DFT results

compound, symmetry, case, theory, remark, result
garnet Y₃Al₅O₁₂, -, "Ni hopping between interstitial positions, q = +2, unpaired electrons: 2", DFT (r2SCAN), -, migration barrier (in all three dimensions) 0.80 eV
CaZrV2O8, I-4m2, "Mo on V's site, site 2b at 0 0 0.5", r²SCAN with HSE06 band edges, further charges may be stable, zero phonon line (hole capture at charge 0) 3.55 eV; relaxation energy (hole capture at charge 0) 0.99 eV; mean phonon energy (hole capture at charge 0) 89 meV; lower bound on the Huang Rhys factor (hole capture at charge 0) 11.1; classical barrier to nonradiative capture (hole capture at charge 0) 1.66 eV; emission peak if radiative (hole capture at charge 0) 2.56 eV
sodium praseodymium oxide NaPrO₂, "I4₁/amd, No. 141", substitutional C impurity at the O site, r²SCAN with HSE06 band edges, further charges may be stable, unpaired electrons (charge +4) 0.00; unpaired electrons (charge 0) 2; unpaired electrons (charge -1) 1; unpaired electrons (charge -2) 0.00
bismuth iron sulfide Bi₄FeS₇, "C2/m, No. 12", -, DFT (r2SCAN), -, net magnetic moment 0.0 μB per atom
sinnerite (Cu₆As₄S₉), -, "antisite S on the As sublattice, 1a site at x = 0.87, y = 0.29, z = 0.37, growth conditions giving the lowest defect formation energy", r²SCAN with HSE06 band edges, further charges may be stable, formation energy with Fermi level in mid gap 1.17 eV
Hg₂PBrCl, "C2/m, No. 12", electron trapped by its own lattice distortion, r²SCAN+rVV10, no self-trapped carrier was found, trapping energy 0.00 eV
ZnAlAsSe, "R3m, No. 160", substitutional F impurity at the Se site, r²SCAN with HSE06 band edges, -, zero phonon line (hole capture at charge -1) 1.24 eV; relaxation energy (hole capture at charge -1) 0.53 eV; mean phonon energy (hole capture at charge -1) 21 meV; lower bound on the Huang Rhys factor (hole capture at charge -1) 24.9; classical barrier to nonradiative capture (hole capture at charge -1) 0.24 eV; emission peak if radiative (hole capture at charge -1) 0.71 eV
Lu2Ru1.25Ti0.75O7, Fd-3m, random alloy, DFT (r2SCAN), -, mean sizes of spin moments in atomic spheres (Ru) 1.18 μB
rock salt TiC, -, vacancy-assisted diffusion of substitutional Ge on Ti sites, DFT (r2SCAN), "The search reached its limit of time before it had tried every likely hop, so a lower path is likelier than usual; The C atoms round a vacancy of Ti can bond to each other in many ways, of which a search meets only some", migration barrier (in all three dimensions) 4.10 eV; top of the highest hop in which the guest moves 2.21 eV
KAsF₆, "R3̄m, No. 166", substitutional Ge impurity at the As site, r²SCAN with HSE06 band edges, further charges may be stable, transition level above valence band (0/-1) 3.71 eV; transition level below conduction band (0/-1) 4.25 eV
magnesium zirconium oxide Mg₆ZrO₈, "Fm3̄m, No. 225", interstitial H atom, r²SCAN with HSE06 band edges, "The perfect crystal gains by a distortion that a defect or a carrier set off in another calculation, so it is probably unstable at 0 K, and these numbers are for the undistorted form", unpaired electrons (charge +1) 0.00; unpaired electrons (charge 0) 1; unpaired electrons (charge -1) 0.00
strontium thorium bromide SrThBr₆, "Pmma, No. 51", "substitutional Y impurity at the Th site, at the allowed chemical potentials that minimize its formation energy", r²SCAN+rVV10 with HSE06 band edges, further charges may be stable, formation energy with Fermi level at valence band top (charge 0) 1.44 eV; formation energy with Fermi level at valence band top (charge -1) 2.34 eV
Sc₄SbTe₄(312̄) slab, "C2/m, No. 12", "outermost layer Sc₄SbTe₄, subsurface Sc₄SbTe₄", r²SCAN+rVV10, -, work function 4.0 eV
Mg2Au3Al, Cmmm, "(130) surface, ending in half a plane of Mg2Al over Au", DFT (r2SCAN), -, surface energy 1.2 J/m²
barium niobium oxide BaNb₂O₆, "Pbam, No. 55", "Ba vacancy, at the allowed chemical potentials that minimize its formation energy", r²SCAN with HSE06 band edges, -, formation energy with Fermi level in mid gap 1.20 eV
C54 TiSi₂, "Fddd, No. 70", dilute Sr impurity, DFT (r2SCAN), it replaces Ti, heat of solution at saturation 5.48 eV; change of volume 23.7 Å³ per solute atom
Y-Pd-Ga compound YPd₂Ga₃, "P6/mmm, No. 191", "(101̄1)-oriented surface, outermost layer half a layer of Ga, subsurface Pd", DFT (r2SCAN), -, surface energy 1.5 J/m²
wurtzite-stannite Cu₂ZnSiSe₄, -, "antisite Zn on the Si sublattice, at the allowed chemical potentials that minimize its formation energy", r²SCAN with HSE06 band edges, further charges may be stable, formation energy with Fermi level at valence band top (charge 0) 2.07 eV; formation energy with Fermi level at valence band top (charge -1) 2.16 eV; formation energy with Fermi level at valence band top (charge -2) 2.57 eV
BaS3, P-421m, "As on S's site, site 2c at 0 0.5 0.21, in the growth that favours it most", r²SCAN+rVV10 with HSE06 band edges, -, formation energy with Fermi level in mid gap 1.12 eV
GaP₀.₅As₀.₅, "P6₃mc, No. 186", randomly mixed alloy, DFT (r2SCAN), -, mean nearest neighbour distances (Ga–P) 2.37 Å; mean nearest neighbour distances (Ga–As) 2.44 Å
cinnabar-type HgSe, P3221, Br on Se's site, hybrid DFT (HSE06), further charges may be stable, transition level above valence band (+1/0) 1.41 eV; transition level below conduction band (+1/0) 0.01 eV
yttrium germanide Y₅Ge₆, "Cmmm, No. 65", "(001)-oriented surface, outermost layer half a layer of Y₂Ge₄, subsurface Y₃Ge₂", DFT (r2SCAN), -, surface energy 1.5 J/m²
cobalt niobium oxide CoNbO₄, "C2/m, No. 12", "(001)-oriented surface, outermost layer 2 O, subsurface Co, from the bulk band edges", r²SCAN+U, -, electron affinity 5.2 eV
HfZrO4, Pc, "Ca migration by the interstitial mechanism, ordered ferroelectric, charge +2", hybrid DFT (HSE06), "r2SCAN's barrier changed by +0.34 eV from the smaller supercell to the larger, so it may not be converged in the cell's size", migration barrier (along [1 0 0]) 2.10 eV